Calculated properties

Q: What does r²SCAN-D4//ωB97X-D3(BJ) give for the reaction SiCl(NCO)(g) + e⁻ → SiCl⁺(g) + NCO(g) + 2e⁻ (remark: not checked against measurements)?
A: The thermochemical threshold at 0 K is 12.10 eV.